DFT results

With TASK, we obtain for interstitial H near the interface of SiO2 on relaxed Si0.25Ge0.75(001) (0.4 Å into the Si0.25Ge0.75 from interface 1, bonded to 2 Si at charge +1, bonded to 1 Si at charge -1) (remark: one site in one model; a metastable level in HSE06; its rebonding leaves an atom further out short of a bond; the same calculation in HSE06 missed its lab check) an ε(0/-1) − E_VBM, Si0.25Ge0.75 of 0.04 eV.